NbYON2 (#26) by r2SCAN with spin–orbit coupling => valence spin splitting 0.00 meV, conduction spin splitting 40 meV